DFT results

Compound	Case	Functional	Remark	Result
Sc:HfO2 in the antipolar Pbca phase, 6.25 cation% Sc, with compensating V_O on 1.56% of O sites	on a (111) polar-phase template at 0% epitaxial strain, in its own energetically favored orientation, one Hf30Sc2O63 quasirandom configuration	r2SCAN+rVV10	-	volume per cation 33.05 Å³; σ_in-plane, mean (+ tensile, − compressive) 1.4 GPa
HfO2:Er (Pca2₁, 6.25% cation-site substitution, 1.56% of O sites vacant for charge balance)	on a (001) polar-phase template at -2% epitaxial strain, in its own energetically favored orientation, one Hf30Er2O63 quasirandom configuration	r2SCAN+rVV10	-	volume per cation 33.36 Å³; σ_in-plane, mean (+ tensile, − compressive) -1.1 GPa
La/Cl co-substituted polar orthorhombic ZrO2, La at 3.12% of the cation sublattice and Cl at 1.56% of the anion sublattice	fully relaxed at zero stress, one Zr31LaO63Cl special quasirandom structure, uniform switching path that exchanges the polar and spacer layers	r2SCAN+rVV10	the band's highest image may be no saddle; another path to the same state is lower	cell volume per cation at the saddle point 37.62 Å³; theoretical energy band gap (at the transition state) 4.59 eV
polar orthorhombic (Pca21) ZrO2 with Ca on 6.25% of the cation sites and compensating vacancies on 3.12% of the O sites	clamped to the polar phase's (111) plane at 0% biaxial strain, in its own lowest orientation, one quasi-random Zr30Ca2O62 cell	r2SCAN+rVV10	the best-oriented polar phase is strongly distorted	volume per cation 34.21 Å³; σ_in-plane, mean (+ tensile, − compressive) 0.9 GPa